Calculated properties

Within DFT-PBE, the (100) monoclinic Zr6CN5 surface (#12) (9.8 Å thick film) is found to have an E_surf of 2.43 J m-2. Within PBE+D3(BJ), a nanosheet of monoclinic SnGeSe4 (#12) (1L) is found to have a ⟨dNN⟩ of 2.612 angstrom, a thickness excluding van der Waals radii of 3.256 angstrom, a cell parameter a of 3.708 angstrom and a lattice parameter b of 12.83 angstrom. triclinic HZn2PO5 (#2) was studied in HSE03, where its computed widest gap in the density of states around EF equals 5.112 eV and its computed energy of the lowest unoccupied state relative to the highest occupied state equals 5.112 eV. rhombohedral iron palladium (FePd) (#166) was studied in PET-OMat-S (machine-learned potential), where its second-order elastic constant C44 equals 60.33 GPa.